r²SCAN run on Zn₂CdSe₃ (space group Cmc2₁) finished: computed energy gap = 1.57 eV
GGA-PBEsol run on TiNb₂Al₉ (space group Fmmm), external pressure of 7.5 GPa (remark: without LO-TO splitting) finished: top zone-centre optical mode = 412 1/cm